{"formula": "tetragonal Ca4MgAu5", "sg": "P4/mmm", "xc": "r2SCAN meta-GGA", "energy width ΔE of the hyperbolic window [eV]": 0.00, "⟨ε2^inter⟩ (800–2500 nm)": 11}
{"formula": "tetragonal SrLaMg2", "sg": "P4/mmm", "xc": "r2SCAN meta-GGA", "energy width ΔE of the hyperbolic window [eV]": 0.00, "⟨ε2^inter⟩ (800–2500 nm)": 33}
{"formula": "tetragonal Ca5MgGa4", "sg": "P4/mmm", "xc": "r2SCAN meta-GGA", "energy width ΔE of the hyperbolic window [eV]": 0.00, "⟨ε2^inter⟩ (800–2500 nm)": 26}
{"formula": "orthorhombic NiCu2Zn2", "sg": "Cmmm", "xc": "r2SCAN meta-GGA", "energy width ΔE of the hyperbolic window [eV]": 0.00, "⟨ε2^inter⟩ (800–2500 nm)": 27}
{"formula": "orthorhombic SrAuZn2Si", "sg": "Imm2", "xc": "r2SCAN meta-GGA", "energy width ΔE of the hyperbolic window [eV]": 0.00, "⟨ε2^inter⟩ (800–2500 nm)": 16}
{"formula": "orthorhombic Ca2MgIn3", "sg": "Fmmm", "xc": "r2SCAN meta-GGA", "energy width ΔE of the hyperbolic window [eV]": 0.14, "⟨ε2^inter⟩ (800–2500 nm)": 33}
{"formula": "tetragonal AgAu7Ga2Sn2", "sg": "I4/mmm", "xc": "r2SCAN meta-GGA", "energy width ΔE of the hyperbolic window [eV]": 0.00, "⟨ε2^inter⟩ (800–2500 nm)": 61}
{"formula": "orthorhombic Sc2Zn3Ga4", "sg": "Cmce", "xc": "r2SCAN meta-GGA", "energy width ΔE of the hyperbolic window [eV]": 0.00, "⟨ε2^inter⟩ (800–2500 nm)": 51}
{"formula": "Co5Ni3", "sg": "I-4m2", "xc": "r2SCAN meta-GGA", "energy width ΔE of the hyperbolic window [eV]": 0.00, "⟨ε2^inter⟩ (800–2500 nm)": 39}
{"formula": "IrCuSn2", "sg": "P-3m1", "xc": "r2SCAN meta-GGA", "energy width ΔE of the hyperbolic window [eV]": 0.00, "⟨ε2^inter⟩ (800–2500 nm)": 23}
{"formula": "orthorhombic HfPd3Pt4", "sg": "Immm", "xc": "r2SCAN meta-GGA", "energy width ΔE of the hyperbolic window [eV]": 0.00, "⟨ε2^inter⟩ (800–2500 nm)": 54}
{"formula": "tetragonal BaCu2InSe4", "sg": "I-42m", "xc": "r²SCAN+rVV10", "energy width ΔE of the hyperbolic window [eV]": 0.15, "⟨ε2^inter⟩ (800–2500 nm)": 2.3}
{"formula": "orthorhombic Zr2Ni2Zn", "sg": "Immm", "xc": "r2SCAN meta-GGA", "energy width ΔE of the hyperbolic window [eV]": 0.00, "⟨ε2^inter⟩ (800–2500 nm)": 41}
{"formula": "orthorhombic Ca3Au2Bi2", "sg": "Cmmm", "xc": "r²SCAN+rVV10", "energy width ΔE of the hyperbolic window [eV]": 0.46, "⟨ε2^inter⟩ (800–2500 nm)": 11}
{"formula": "Mg2ZrN2", "sg": "P-3m1", "xc": "r²SCAN+rVV10", "energy width ΔE of the hyperbolic window [eV]": 0.92, "⟨ε2^inter⟩ (800–2500 nm)": 13}
{"formula": "monoclinic CaMg11Rh", "sg": "C2/m", "xc": "r2SCAN meta-GGA", "energy width ΔE of the hyperbolic window [eV]": 0.00, "⟨ε2^inter⟩ (800–2500 nm)": 53}
{"formula": "orthorhombic LaPtIn4", "sg": "Cmcm", "xc": "r2SCAN meta-GGA", "energy width ΔE of the hyperbolic window [eV]": 0.00, "⟨ε2^inter⟩ (800–2500 nm)": 43}
{"formula": "monoclinic Mg5Ir", "sg": "C2/m", "xc": "r2SCAN meta-GGA", "energy width ΔE of the hyperbolic window [eV]": 0.00, "⟨ε2^inter⟩ (800–2500 nm)": 43}
{"formula": "tetragonal Rh6IrAl", "sg": "P4/mmm", "xc": "r2SCAN meta-GGA", "energy width ΔE of the hyperbolic window [eV]": 0.00, "⟨ε2^inter⟩ (800–2500 nm)": 92}
{"formula": "hexagonal BaLa2Zn6", "sg": "P6/mmm", "xc": "r2SCAN meta-GGA", "energy width ΔE of the hyperbolic window [eV]": 0.00, "⟨ε2^inter⟩ (800–2500 nm)": 39}
{"formula": "hexagonal ScPdIn", "sg": "P-62m", "xc": "r2SCAN meta-GGA", "energy width ΔE of the hyperbolic window [eV]": 0.00, "⟨ε2^inter⟩ (800–2500 nm)": 29}
{"formula": "NiCu3", "sg": "P4/mmm", "xc": "r2SCAN meta-GGA", "energy width ΔE of the hyperbolic window [eV]": 0.00, "⟨ε2^inter⟩ (800–2500 nm)": 32}
{"formula": "orthorhombic ScMgInGa", "sg": "Pmmm", "xc": "r2SCAN meta-GGA", "energy width ΔE of the hyperbolic window [eV]": 0.00, "⟨ε2^inter⟩ (800–2500 nm)": 22}
{"formula": "NiCu3Al4", "sg": "P4/mmm", "xc": "r2SCAN meta-GGA", "energy width ΔE of the hyperbolic window [eV]": 0.00, "⟨ε2^inter⟩ (800–2500 nm)": 35}
{"formula": "BaPtAuZn2", "sg": "I4mm", "xc": "r2SCAN meta-GGA", "energy width ΔE of the hyperbolic window [eV]": 0.00, "⟨ε2^inter⟩ (800–2500 nm)": 23}
{"formula": "tetragonal Sc2AuGa", "sg": "P4/mmm", "xc": "r2SCAN meta-GGA", "energy width ΔE of the hyperbolic window [eV]": 0.00, "⟨ε2^inter⟩ (800–2500 nm)": 28}
{"formula": "tetragonal Ba2SrZn3", "sg": "P4/mmm", "xc": "r2SCAN meta-GGA", "energy width ΔE of the hyperbolic window [eV]": 0.00, "⟨ε2^inter⟩ (800–2500 nm)": 27}
{"formula": "tetragonal ScZnGa5", "sg": "P4/mmm", "xc": "r2SCAN meta-GGA", "energy width ΔE of the hyperbolic window [eV]": 0.00, "⟨ε2^inter⟩ (800–2500 nm)": 61}
{"formula": "tetragonal La5Ru2In", "sg": "I4/mcm", "xc": "r2SCAN meta-GGA", "energy width ΔE of the hyperbolic window [eV]": 0.00, "⟨ε2^inter⟩ (800–2500 nm)": 46}
{"formula": "monoclinic Y4NiRh", "sg": "C2/c", "xc": "r2SCAN meta-GGA", "energy width ΔE of the hyperbolic window [eV]": 0.00, "⟨ε2^inter⟩ (800–2500 nm)": 36}
{"formula": "orthorhombic BaRh5As2", "sg": "Immm", "xc": "r2SCAN meta-GGA", "energy width ΔE of the hyperbolic window [eV]": 0.00, "⟨ε2^inter⟩ (800–2500 nm)": 41}
{"formula": "hexagonal CaRh2Zn3", "sg": "P6/mmm", "xc": "r2SCAN meta-GGA", "energy width ΔE of the hyperbolic window [eV]": 0.00, "⟨ε2^inter⟩ (800–2500 nm)": 37}